Relaxed structures from a DFT study of a Si vacancy near the interface of SiO2 on 4H-SiC(1-100)

They can include metastable forms and reference structures, such as a clean host or a free molecule. Learned potentials proposed many of the starting structures, and made any amorphous part.

A periodic cell (C160H8O138Si223, net moment 2 μB), relaxed in HSE06:
529
Lattice="12.3112 10.0772 0 -12.3112 10.0772 0 -0.1149 0.7693 25.09" pbc="T T T"
Si -4.703 5.182 0.202
Si 4.511 5.277 0.192
C -4.565 7.093 0.225
C 7.753 7.059 0.222
C -7.71 7.207 0.181
C 4.593 7.19 0.165
H 3.027 10.028 0.189
H -9.246 10.06 0.216
Si -4.704 15.23 0.22
Si 4.515 15.368 0.195
Si 1.457 5.306 0.318
C 1.47 7.195 0.253
Si 1.468 15.379 0.34
C 1.489 17.273 0.264
Si -1.584 5.161 0.364
C -1.59 7.055 0.386
Si -1.589 15.21 0.394
C -1.581 17.105 0.39
Si 2.989 2.81 1.149
C -3.176 4.545 1.138
Si -6.162 7.789 1.092
Si 3.044 7.76 1.141
Si 6.151 7.752 1.075
Si 3.014 12.867 1.137
C -6.256 14.655 1.087
C 6.063 14.658 1.066
Si -3.142 2.697 1.236
Si -0.043 2.657 1.157
C -0.032 4.545 1.176
C 3.006 4.694 1.188
Si -9.254 7.785 1.156
Si -3.115 7.767 1.23
Si -0.048 7.77 1.202
Si 9.203 7.751 1.219
C -0.099 9.648 1.218
C 3.031 9.63 1.212
C 6.159 9.642 1.182
C 9.183 9.648 1.199
C -9.262 9.662 1.239
C -6.174 9.677 1.242
C -3.152 9.665 1.238
Si -0.04 12.732 1.189
Si 6.085 12.769 1.153
C -3.187 14.616 1.184
C -0.024 14.617 1.201
C 3.025 14.761 1.204
Si -0.04 17.839 1.201
C -0.086 19.718 1.208
Si -6.277 12.794 1.304
Si -3.191 12.78 1.357
C 1.494 2.099 2.026
Si 4.583 10.277 2.034
C 1.515 12.167 2.045
C 4.539 12.178 2.014
C -1.585 2.082 2.076
Si -10.826 10.286 2.05
Si -7.74 10.335 2.116
Si -1.606 10.267 2.132
Si 1.487 10.275 2.055
Si 7.656 10.262 2.104
Si 10.714 10.264 2.106
C -1.591 12.16 2.114
C 7.622 12.16 2.078
Si -4.675 10.275 2.169
C -7.843 12.283 2.224
C -4.762 12.17 2.259
Si -6.205 5.214 2.888
Si -3.137 5.206 2.925
Si -0.045 5.207 2.949
Si 3.019 5.242 2.949
Si 6.074 5.165 2.907
C -6.16 7.114 2.877
C 3.049 7.132 2.927
C 6.126 7.082 2.879
C 3.057 17.224 2.937
C -3.101 7.097 2.967
C -0.033 7.105 2.954
Si -3.147 15.292 2.951
Si -0.034 15.284 2.97
Si 3.042 15.334 2.964
C -3.107 17.187 2.97
C -0.023 17.187 2.961
C -8.137 12.955 3.596
Si -1.572 2.702 3.834
Si 1.503 2.728 3.791
C 4.514 4.406 3.783
C -4.671 4.588 3.81
C -1.591 4.587 3.82
C 1.488 4.607 3.838
Si -4.64 7.713 3.837
Si 1.509 7.745 3.831
Si 4.596 7.746 3.787
Si 7.655 7.725 3.824
Si -7.7 7.751 3.804
C -7.701 9.641 3.845
C 1.498 9.633 3.83
C 4.591 9.635 3.811
C -10.797 9.66 3.83
Si 1.511 12.785 3.827
Si 4.567 12.785 3.805
Si 7.648 12.778 3.835
C -4.682 14.686 3.839
C -1.59 14.671 3.838
C 4.582 14.676 3.815
Si -1.564 17.812 3.849
Si 1.52 17.841 3.837
Si -1.564 7.728 3.852
C -4.618 9.591 3.89
C -1.572 9.615 3.878
C 7.663 9.616 3.855
C 10.738 9.623 3.861
Si -1.574 12.783 3.867
C 1.509 14.676 3.855
Si -4.711 12.806 4.055
C -9.157 12.263 4.553
Si -0.025 0.19 4.723
C -0.025 2.084 4.702
Si -9.23 10.317 4.674
Si -0.027 10.26 4.735
Si 3.047 10.257 4.703
Si 6.12 10.258 4.711
Si 9.203 10.254 4.736
C -0.027 12.158 4.724
C 3.042 12.154 4.705
C 6.109 12.152 4.693
C 9.199 12.151 4.716
Si -6.158 10.194 4.757
Si -3.094 10.249 4.766
C -3.093 12.142 4.768
Si -4.648 5.212 5.594
Si -1.573 5.218 5.598
Si 1.503 5.225 5.611
Si 4.584 5.166 5.554
C -7.704 7.118 5.584
C -4.633 7.098 5.607
C -1.559 7.107 5.619
C 1.512 7.116 5.61
C 4.601 7.083 5.551
C 7.678 7.128 5.602
Si -4.645 15.324 5.602
Si -1.569 15.305 5.611
Si 1.511 15.308 5.625
Si 4.591 15.3 5.591
C -1.558 17.195 5.619
C 1.519 17.204 5.613
Si -6.04 12.786 6.32
Si -9.209 12.799 6.386
C -6.18 14.672 6.448
Si -0.02 2.707 6.468
C -3.102 4.584 6.484
C -0.04 4.593 6.493
C 3.054 4.597 6.484
Si -6.164 7.718 6.489
Si -3.094 7.73 6.502
Si -0.026 7.737 6.507
Si 3.066 7.724 6.473
Si 6.132 7.73 6.467
Si -9.243 7.756 6.475
C -6.154 9.593 6.519
C -3.08 9.615 6.524
C -0.021 9.625 6.505
C 3.054 9.617 6.477
C 6.129 9.621 6.478
C 9.219 9.633 6.505
C -9.249 9.657 6.456
Si -3.064 12.777 6.522
Si -0.02 12.783 6.494
Si 3.048 12.779 6.474
Si 6.127 12.774 6.46
Si 9.216 12.774 6.489
C -3.098 14.671 6.492
C -0.035 14.674 6.505
C 3.056 14.671 6.498
C 6.123 14.66 6.469
Si -3.096 17.825 6.497
Si -0.024 17.822 6.505
C -0.022 19.71 6.493
C -7.638 12.156 7.2
C 1.543 2.082 7.293
Si -7.698 10.263 7.33
C 4.593 12.148 7.325
C 7.669 12.149 7.348
C -1.546 2.085 7.385
Si -4.616 10.249 7.385
Si -10.788 10.267 7.354
Si -1.544 10.26 7.408
Si 1.517 10.254 7.376
Si 4.592 10.253 7.351
Si 7.673 10.256 7.367
Si 10.76 10.265 7.39
C -4.606 12.137 7.353
C -1.531 12.16 7.415
C 1.51 12.15 7.361
C 6.149 7.111 8.236
Si -6.183 15.295 8.216
Si 6.129 15.29 8.238
Si -3.095 5.219 8.262
Si -0.044 5.222 8.274
Si 3.063 5.218 8.266
C -6.156 7.099 8.255
C -3.091 7.11 8.275
C -0.031 7.113 8.288
C 3.069 7.111 8.262
Si -3.092 15.305 8.265
Si -0.042 15.303 8.285
Si 3.06 15.301 8.28
C -3.093 17.197 8.269
C -0.031 17.195 8.287
C 3.07 17.2 8.262
Si -7.674 12.779 8.999
Si 1.516 2.695 9.077
C -4.647 4.585 9.093
C 1.499 4.584 9.129
C 4.619 4.587 9.139
Si -7.679 7.731 9.134
Si 1.522 7.738 9.147
Si 4.629 7.727 9.133
Si 7.68 7.745 9.144
C -10.798 9.631 9.135
C -7.701 9.618 9.1
C -4.614 9.622 9.15
C 4.602 9.611 9.116
C 7.687 9.63 9.137
Si -4.634 12.781 9.107
Si 1.497 12.771 9.127
Si 4.599 12.776 9.076
Si 7.672 12.777 9.114
C -4.648 14.668 9.083
C 1.497 14.663 9.148
Si 1.522 17.822 9.144
Si -1.546 2.709 9.17
C -1.575 4.599 9.205
Si -4.626 7.738 9.155
Si -1.572 7.742 9.187
C -1.542 9.631 9.182
C 1.51 9.624 9.155
C 10.766 9.635 9.167
Si -1.543 12.788 9.194
C -1.575 14.68 9.214
C 4.612 14.665 9.165
Si -1.573 17.824 9.181
C -9.222 12.122 9.847
C -6.188 12.142 9.924
C 3.061 12.118 9.908
C 6.117 12.142 9.949
Si -9.236 10.226 9.98
Si 3.069 10.222 10.005
Si -6.17 10.26 9.976
Si -3.082 10.269 10.047
Si 6.135 10.26 9.983
Si 9.225 10.27 10.034
C -3.104 12.153 10.014
C 9.208 12.152 10.006
C 0.011 2.094 10.069
Si -0.011 10.265 10.087
C -0.001 12.171 10.112
Si -0.01 20.345 10.066
Si -4.655 5.228 10.837
Si -4.656 15.308 10.828
Si 1.49 5.228 10.898
C -7.638 7.112 10.92
C -4.622 7.126 10.936
C 1.525 7.119 10.922
C 4.673 7.107 10.915
C 7.686 7.13 10.926
Si 1.488 15.311 10.913
C 1.525 17.202 10.921
Si 4.657 5.212 10.953
Si -1.587 5.251 11.011
C -1.594 7.145 10.992
Si -1.588 15.333 11.017
Si 4.655 15.294 10.972
C -1.595 17.226 10.988
Si -9.253 12.771 11.556
Si 3.043 12.774 11.603
C 3.044 4.58 11.711
C -6.164 9.676 11.742
C 6.145 9.676 11.748
Si 6.076 12.749 11.699
Si -6.235 12.75 11.676
C 3.04 14.663 11.733
C -3.183 4.56 11.774
Si 3.118 7.689 11.76
Si -6.128 7.803 11.821
Si -0.022 7.754 11.804
Si 6.182 7.801 11.818
C -9.226 9.567 11.766
C 3.083 9.562 11.786
C -3.08 9.693 11.834
C 9.229 9.694 11.824
Si -3.094 12.761 11.783
Si 9.22 12.759 11.776
C -6.099 14.621 11.828
C -3.188 14.64 11.772
C 6.214 14.622 11.844
Si -0.023 17.837 11.798
Si 3.118 17.771 11.759
Si 0.005 2.746 11.886
C -0.036 4.641 11.91
Si -3.131 7.816 11.871
C -0.009 9.62 11.883
Si -0.004 12.827 11.923
C -0.04 14.725 11.925
Si -3.133 17.895 11.863
C -0.009 19.701 11.865
C 1.632 2.046 12.604
Si -7.711 10.278 12.622
Si 4.6 10.277 12.639
C 1.624 12.126 12.648
C -7.786 12.165 12.551
C -4.704 12.198 12.612
C 4.523 12.167 12.579
C 7.614 12.197 12.619
C -1.557 2.084 12.683
Si -10.729 10.218 12.662
Si 1.58 10.219 12.683
Si -4.657 10.332 12.653
Si 7.657 10.331 12.653
C -1.569 12.163 12.707
Si -1.541 10.291 12.788
Si 10.772 10.291 12.773
O -3.609 4.94 13.126
O -3.62 15.017 13.123
O 3.288 6.913 13.209
O 3.285 17.002 13.213
O -0.066 7.089 13.301
O -0.068 17.179 13.299
Si 2.995 5.324 13.418
O 6.389 7.506 13.447
Si 2.992 15.412 13.435
O -5.923 7.51 13.451
O -3.338 7.569 13.502
Si -5.161 14.52 13.494
Si 7.162 14.519 13.504
O -3.339 17.645 13.493
Si 0.09 5.494 13.602
Si 0.086 15.586 13.611
H -1.613 2.481 13.705
H -1.639 12.552 13.731
O -5.005 12.909 13.848
O 2.134 2.525 13.883
O 2.131 12.601 13.927
O 7.326 12.908 13.858
H -7.677 9.835 14.03
H 4.642 9.827 14.044
Si -8.541 12.852 14.083
Si 3.77 12.857 14.111
O 1.574 5.235 14.167
O -10.569 9.714 14.194
O -4.701 9.733 14.17
O 1.74 9.717 14.214
O 7.615 9.73 14.168
O 1.569 15.327 14.18
O 4.01 4.396 14.288
Si -4.653 8.108 14.324
Si 7.659 8.104 14.319
O 10.826 9.84 14.35
O 4.004 14.481 14.309
O -1.482 9.837 14.363
O -5.676 5.115 14.838
O -0.907 5.079 14.802
O -5.683 15.196 14.828
O -0.913 15.178 14.81
O -8.123 12.167 15.458
O 4.201 12.168 15.48
Si 1.767 19.085 15.644
O 2.798 7.745 15.739
Si 1.77 9.006 15.66
O 2.791 17.821 15.742
O -4.654 7.841 15.918
O 7.656 7.839 15.914
Si -1.119 9.425 15.892
O 0.24 18.619 15.941
Si -1.123 19.504 15.879
O 0.243 8.54 15.958
Si -0.965 4.685 16.369
O -7.235 6.413 16.446
Si -0.961 14.766 16.374
Si -6.2 15.24 16.354
Si 6.11 15.243 16.361
O -1.287 3.103 16.463
O 5.08 6.412 16.451
O -1.277 13.182 16.453
O -2.351 8.692 16.604
O -2.355 18.773 16.596
O -10.017 10.108 16.722
O 2.299 10.101 16.743
Si -8.321 7.531 16.826
Si 3.992 7.528 16.826
O -0.793 10.706 16.799
O 11.518 10.706 16.787
Si -8.111 12.919 16.891
Si 4.208 12.918 16.913
O -6.823 13.866 16.931
O 5.492 13.87 16.949
O 2.957 3.853 17.097
O 0.458 4.929 17.14
O -2.175 5.455 17.091
O -7.681 9.028 17.075
O 4.635 9.023 17.084
O 2.964 13.928 17.111
O 0.464 15.008 17.141
O -2.169 15.527 17.109
O -4.878 5.279 17.227
Si -3.802 8.365 17.233
Si 8.506 8.366 17.229
O -4.872 15.343 17.217
Si -0.612 2.038 17.474
Si -0.609 12.121 17.474
O 0.935 2.428 17.721
Si -8.713 10.155 17.694
Si 3.606 10.15 17.709
O 0.938 12.506 17.726
Si 1.538 3.926 17.843
Si 1.54 14.005 17.848
O -8.116 11.649 17.899
O 4.202 11.645 17.918
Si -3.514 5.539 17.996
O -4.531 9.646 17.965
O 7.78 9.646 17.968
Si -3.517 15.615 17.999
O 3.257 7.113 18.214
O 3.272 17.194 18.222
O -3.638 7.147 18.324
O -3.645 17.224 18.319
O -1.277 2.133 18.934
O -1.279 12.231 18.931
O -3.449 4.375 19.14
O -9.121 9.614 19.165
O 3.205 9.604 19.181
O -3.459 14.46 19.151
O 1.812 4.333 19.381
O 1.81 14.416 19.385
Si -4.306 10.218 19.502
Si 7.998 10.215 19.508
Si -8.985 8.041 19.553
Si 3.332 8.026 19.551
O -2.738 9.803 19.644
O 9.564 9.8 19.657
O -4.437 11.878 19.783
O 7.869 11.878 19.79
O -7.522 7.804 20.181
O 4.804 7.768 20.153
Si -3.776 13.345 20.317
Si 8.538 13.347 20.313
O -0.628 8.188 20.375
O -0.632 18.264 20.377
Si -1.047 2.179 20.535
O 2.071 7.645 20.458
O -5.318 9.336 20.468
O 6.985 9.325 20.47
Si -1.045 12.265 20.533
O 2.062 17.731 20.451
Si -1.654 9.401 20.767
Si -1.662 19.47 20.776
Si 1.202 4.351 20.877
Si 1.199 14.437 20.879
O 0.181 3.106 21.013
O 0.18 13.19 21.017
O -2.422 2.821 21.085
O 0.401 5.759 21.053
Si 0.608 7.368 21.075
Si -6.223 8.104 21.087
Si 6.086 8.079 21.078
O 11.503 10.744 21.073
O -0.799 10.751 21.059
O -2.422 12.899 21.088
O 0.396 15.842 21.056
Si 0.606 17.449 21.078
O -5.408 6.709 21.269
O 6.912 6.692 21.277
O -4.551 14.27 21.442
O 7.773 14.294 21.431
O 2.42 4.149 21.961
O -2.643 9.007 21.974
O 9.664 8.974 21.977
O 2.417 14.243 21.963
Si -4.532 5.676 22.174
Si -4.535 15.729 22.187
O -3.099 6.464 22.368
O -3.094 16.501 22.373
O -6.825 8.415 22.548
O 5.45 8.367 22.529
O 0.625 7.906 22.585
O 0.63 17.983 22.589
Si -2.954 7.922 23.094
O -9.382 8.983 23.147
Si -2.952 17.961 23.096
O 2.907 9.014 23.157
Si 2.728 4.512 23.51
Si 2.724 14.603 23.511
Si 4.45 8.945 23.632
Si -7.848 8.959 23.648
O -5.013 5.49 23.725
Si 1.376 8.814 23.666
O -11.558 10.308 23.706
O 0.699 10.31 23.704
O -5.01 15.538 23.741
Si 1.4 18.878 23.669
O 4.08 5.418 23.772
O -7.385 10.525 23.817
O 4.954 10.502 23.766
O 4.072 15.515 23.775
O 1.444 5.428 23.915
O 7.987 8.228 23.94
O -4.32 8.269 23.947
O 10.478 10.939 23.916
O -4.733 11.021 23.937
O 7.635 10.97 23.886
O 1.439 15.51 23.932
H -1.648 5.526 24.04
O -1.886 11.003 23.953
O -1.678 8.143 24.074
H -1.67 15.554 24.076
O -1.676 18.173 24.075
Si -0.345 1.038 24.582
O 2.845 3.273 24.594
Si -0.379 11.13 24.597
Si 6.163 11.19 24.581
Si 9.057 11.279 24.625
O 2.843 13.354 24.581
Si -6.195 11.222 24.654
Si -3.307 11.308 24.68
O -0.119 2.657 24.773
O -0.129 12.744 24.799
O 5.952 12.797 24.77
O 9.066 12.9 24.829
O -6.465 12.808 24.926
O -3.359 12.917 24.947
